Q: What does MACE-MPA-0 (machine-learned potential) give for AlB2-type vanadium diboride in P6/mmm (biaxially strained by -1% in the (0001) plane) (remark: without LO-TO splitting)?
A: The highest-frequency Γ mode without LO–TO splitting is 925 cm^-1.

Task: estimate the r2SCAN result for Ta3Al3C5 in P6_3/mmc.
Answer: electronic density of states near the Fermi level (within about 0.4 eV) 0.243 states/eV per atom

Q: What does PET-OMat-S (machine-learned potential) give for Ir2TlSn2 in P-3m1 (remark: without LO-TO splitting)?
A: The highest-frequency Γ mode without LO–TO splitting is 161 cm^-1.

Task: estimate the r2SCAN+rVV10 result for B1 silicon carbide.
Answer: computed energy gap 0.00 eV
When SiC (4H, P63mc) is measured, the band gap is 3.27 eV.

Q: What does PET-OMat-S (machine-learned potential) give for Na3As-type sodium antimonide (cell parameters taken from Na3Bi)?
A: The c44 is 6.20 GPa, the Voigt-Reuss-Hill Poisson ratio ν_VRH is 0.240, the polycrystalline P-wave velocity is 3.205 km s⁻¹, the speed of sound (shear waves, polycrystal) is 1.874 km s⁻¹ and the Debye temperature (elastic) is 195.1 K.

Task: estimate the PBEsol result for Pt4S5Se3 in Cm.
Answer: m_h* (harmonic average over directions) 0.737 m₀

Task: estimate the PBE result for CuFCl in F-43m.
Answer: atomic volume 14.8 A^3/atom

Q: What does PBE give for Sc2InGaO6 in R3 (-0.75% uniaxial strain along [11-20])?
A: The average transverse strain is 0.256 %.

Q: What does PBE give for MnRhNiSn in F-43m?
A: The electronic density of states near the Fermi level (within about 0.2 eV) is 0.735 states/eV per atom, the Fermi velocity averaged over the Fermi surface is 4.092 10⁵ m/s, the spin polarization near the Fermi level is -32.14 % and the maximum spin magnetic moment on a single atom is 3.609 μB.

Task: estimate the LDA result for Ge3Si5 in Amm2 (uniaxial strain ∥ [010]: -2.4%).
Answer: atomic volume 20.3 A^3/atom

Task: estimate the r2SCAN result for Y2Sc5GaN8 in C222.
Answer: computed lowest direct band-gap energy E_dir 0.748 eV

Q: What does PBEsol give for LaRu3As2 in P6/mmm?
A: The electronic density of states near the Fermi level (within about 0.2 eV) is 0.660 states/eV per atom.